La3Au (P4/mmm, tetragonal) by HSE (remark: doubtful: it includes the strain energy of another functional's geometry) → formation energy -0.37 eV/atom